DFT results

[HISS] interstitial H in amorphous Ga-Zn oxide (Ga:Zn = 5:1), 174-atom sample no. 3, Fermi level at the conduction band minimum, against ½H2 (remark: a learned potential made the glass; the activation energy is too high, to judge by measurements): lowest formation energy plus long-range migration barrier (charge +1) = 1.57 eV
[hybrid DFT (HSE06)] β-Ga2O3 (C2/m), Ti_Ga-v_Ga pair, charge 0, spin 1, on the Ga site with 4 O at a mean 1.84 Å and the Ga site with 4 O at a mean 1.84 Å, about C2h symmetry, nucleus: Ti with 6 O at 1.96 to 1.97 Å, part of the defect, 3.71 Å from the atom with the most spin (remark: transition-metal guests' couplings missed their lab check): principal ⁴⁷Ti hyperfine value (smallest in size) = -0.12 MHz, principal ⁴⁷Ti hyperfine value (middle in size) = 0.16 MHz, principal ⁴⁷Ti hyperfine value (largest in size) = 0.16 MHz, core-polarization part of the isotropic ⁴⁷Ti hyperfine coupling = -0.02 MHz
[LAK + Landauer transport] Co-for-Ti substitution at the (011) twin boundary of C54-TiSi2, 3.53 solute atoms per nm², with a the shortest axis and c the longest (remark: the same calculation in r2SCAN missed its lab check on pure metals' clean boundaries; the solute hardly binds there; the solute's site lies off the boundary plane; may not be converged): specific resistance added to the clean boundary's = 1.7 fΩ m², specific resistance = 2.51 fΩ m², mean electron reflection probability = 60.7 %, Landauer conductance per area = 0.2418 ×10¹⁵ S/m²
[HSE06 on r2SCAN+rVV10 geometries] La_Al substitutional defect at the 180° DW on (11-20) in wz-AlN, armchair IDB, q = 0, 107 Å² of boundary per defect (remark: not checked against measurements; a deeper place may be missing): binding energy to the wall (positive if they attract) = 0.048 eV